Simulation summary

| Crystal | System | Method | Remark | avg. ICOHP (Al–Ni back bonds, intact), before modification, surface Al binding 2 added F [eV] | avg. ICOHP (Al–Ni back bonds, intact), after modification, surface Al bound to 2 added F [eV] |
|---|---|---|---|---|---|
| clean NiAl(110) surface after uptake of 26.0 F atoms/nm² | 0.92 nm² cell | r2SCAN+rVV10 | a rebuilt layer, which a real surface needn't reach; from a provisional projection | -1.35 | -1.58 |